Ni$_3$RuGeSi (Pmn2$_1$)
functional: r2SCAN meta-GGA
ΔH$_f$: -0.37 eV/atom

CoNiSi$_4$ (R$\bar{3}$m), (11$\bar{2}$0) slab, t$_{film}$ = 3.7 Å
functional: DFT (PBE)
DOS near E$_F$ (about ±0.2 eV): 0.479 states/eV per atom

thallium metavanadate (R$\bar{3}$)
functional: DFT (PBEsol)
highest Γ-point phonon frequency of the simulation cell: 907.4 1/cm

w-BN (P63mc), (11-20) surface, 7.6 Å film
functional: HSE06@PBE
VBM depth below vacuum: 7.53 eV

brookite titanium dioxide, (0 1 0) slab, t$_{film}$ = 4.6 Å
functional: DFT (PBEsol)
VBM depth below vacuum: 8.09 eV
expt.: TiO2 (anatase, I41/amd): ionisation energy = 7.3 eV (valence band maximum relative to vacuum)

RuCuAl (Fmmm), neutral vacancy on the copper sublattice (V$_\text{Cu}$), vs. pure elements, 24 atoms/cell
functional: DFT (PBE)
E$_f$: 0.58 eV

Ga$_4$Se$_3$S (P3m1), neutral vacancy on the selenium sublattice (V$_\text{Se}$) (site 3 of 3), vs. pure elements, 32 atoms/cell
functional: PET-MAD-S 1.6+D3(BJ) (machine-learned potential)
E$_f$: 3.28 eV

wurtzite InN (P63mc), (10-10) surface, 12.4 Å film
functional: HSE06 hybrid DFT
conduction band minimum below the vacuum level: 4.87 eV
expt.: InN (P63mc): electron affinity = 5.8 eV (approximate)